DFT results

Task: estimate the r2SCAN meta-GGA result for a Ti dopant on a Sc site in Mg₂PdSc in Cmcm (1 in every 6 substituted).
Answer: density of states within about 0.4 eV of the Fermi level 0.660 states/eV per atom

Q: What does DFT-LDA give for a neutral Si vacancy in Ge4Si in I41/amd (50-atom cell) (remark: doubtful)?
A: The net spin moment of the cell is 0.000 μB.

Task: estimate the DFT-LDA result for the neutral Zr vacancy in CuNiZr₄ in P4/mcc (24-atom supercell, referenced to the pure elements) (remark: doubtful: it includes the strain energy of another functional's geometry).
Answer: formation energy 3.11 eV

Q: What does HSE06 hybrid DFT give for Nb₄Ta₂Ti₃ in Fmmm?
A: The theoretical band gap is 0.00 eV.

Q: What does vdW-DF3-opt1 give for a Pb dopant on a Zr site in 1T-zirconium(IV) telluride in P3̄m1 (1 in every 9 substituted)?
A: The density of states within about 0.4 eV of the Fermi level is 0.396 states/eV per atom.

Q: What does HSE06 hybrid DFT give for Ag₂GeS₃ in Imm2?
A: The formation energy is -0.28 eV per atom.
Experiment gives Ag2GeS3 (Cmc21) a formation enthalpy of -198 kJ/mol, or -0.342 eV/atom (298 K, EMF).

Task: estimate the DFT-LDA result for a neutral Mo-on-Te antisite (3-fold site) in BaMo6Te8 in R-3 (30-atom cell, from the pure elements) (remark: doubtful: it includes the strain energy of another functional's geometry).
Answer: formation energy 3.97 eV

Task: estimate the HSE06 hybrid DFT result for a neutral Pd vacancy (site 1 of 2) in TiPd3 in I4/mmm (32-atom cell, Pd-rich) (remark: doubtful: it includes the strain energy of another functional's geometry).
Answer: formation energy 1.90 eV